PET-OMat-S (machine-learned potential) run on GaInN₂ [P3m1] finished: elastic stiffness constant C44 = 66.61 GPa
Stillinger-Weber (force field) run on Zn₄CdS₃Te₂ [R3m] finished: elastic stiffness constant C44 = 27.91 GPa, isotropic Poisson ratio (VRH) = 0.325, isotropic aggregate V_P = 5.282 km/s, transverse elastic wave velocity in the polycrystal = 2.689 km/s, elastic Debye temperature θ_D = 310.1 K
PET-OMat-S (machine-learned potential) run on NiPdCo [P3m1] finished: elastic stiffness constant C44 = 69.52 GPa, isotropic Poisson ratio (VRH) = 0.305, isotropic aggregate V_P = 5.422 km/s, transverse elastic wave velocity in the polycrystal = 2.869 km/s, elastic Debye temperature θ_D = 411.1 K
PET-OMat-S (machine-learned potential) run on Hf2Zr4Ni3Pt3Ge6 [P-4m2] finished: elastic stiffness constant C44 = 72.72 GPa, highest Gamma-point phonon wavenumber of the calculated cell = 246.4 cm⁻¹, ΔE_mix vs. P4̄m2 Zr₂NiPtGe₂ and P4̄m2 Hf₂NiPtGe₂ = 0.207 meV per atom
MACE-MPA-0 (machine-learned potential) run on GaIn₄Sb₅ [R3m] finished: elastic stiffness constant C44 = 15.55 GPa
PET-OMat-S (machine-learned potential) run on V2FePd [P4/mmm] finished: elastic stiffness constant C44 = 78.30 GPa, isotropic Poisson ratio (VRH) = 0.353, isotropic aggregate V_P = 5.763 km/s, transverse elastic wave velocity in the polycrystal = 2.744 km/s, elastic Debye temperature θ_D = 390.8 K
PET-OMat-S+D3(BJ) (machine-learned potential) run on Sn₂Zr₂S₇Se [P3m1] finished: elastic stiffness constant C44 = 9.84 GPa, isotropic Poisson ratio (VRH) = 0.245
PET-MAD-S 1.6 (machine-learned potential) run on AlMoTiC [P3̄m1] finished: elastic stiffness constant C44 = 129.4 GPa
LDA run on zinc tin diarsenide (ZnSnAs₂) [P3m1] (remark: doubtful) finished: elastic stiffness constant C44 = 20.88 GPa, isotropic Poisson ratio (VRH) = 0.310, isotropic aggregate V_P = 4.171 km/s, transverse elastic wave velocity in the polycrystal = 2.189 km/s, elastic Debye temperature θ_D = 251.7 K; vs measured: ZnSnAs2 (I-42d): transverse speed of sound 2.49 km/s, Debye temperature 271 K (from data near 4 K, thermal conductivity)
MACE-MPA-0 (machine-learned potential) run on Ti₃CN₂ [P3̄m1] finished: elastic stiffness constant C44 = 209.1 GPa, isotropic Poisson ratio (VRH) = 0.213, isotropic aggregate V_P = 10.11 km/s, transverse elastic wave velocity in the polycrystal = 6.106 km/s, elastic Debye temperature θ_D = 940.6 K
SevenNet-l3i5 (machine-learned potential) run on Ta₂BP [R3̄m] finished: elastic stiffness constant C44 = 109.1 GPa, isotropic Poisson ratio (VRH) = 0.340, isotropic aggregate V_P = 4.905 km/s, transverse elastic wave velocity in the polycrystal = 2.416 km/s, elastic Debye temperature θ_D = 333.9 K
MACE-MPA-0 (machine-learned potential) run on Ti₂EuBaO₆ [P4/mmm] finished: elastic stiffness constant C44 = 107.8 GPa
PET-OMat-S (machine-learned potential) run on InGa2Sb3 [P3m1] finished: elastic stiffness constant C44 = 20.07 GPa, isotropic Poisson ratio (VRH) = 0.266, H_V (empirical estimate) = 3.299 GPa, isotropic aggregate V_P = 3.591 km/s, transverse elastic wave velocity in the polycrystal = 2.027 km/s, elastic Debye temperature θ_D = 210.9 K
PET-MAD-S 1.6+D3(BJ) (machine-learned potential) run on Ca₂Cs₅As₃ [I4/mmm] finished: elastic stiffness constant C44 = 10.70 GPa, highest Gamma-point phonon wavenumber of the calculated cell = 187.5 cm⁻¹, isotropic Poisson ratio (VRH) = 0.248, isotropic aggregate V_P = 3.079 km/s, transverse elastic wave velocity in the polycrystal = 1.782 km/s, elastic Debye temperature θ_D = 174.7 K
SevenNet-l3i5 (machine-learned potential) run on Cd₅SSe₄ [R3m] finished: elastic stiffness constant C44 = 12.46 GPa
SevenNet-l3i5 (machine-learned potential) run on GaIn₄As₅ [R3m] finished: elastic stiffness constant C44 = 20.17 GPa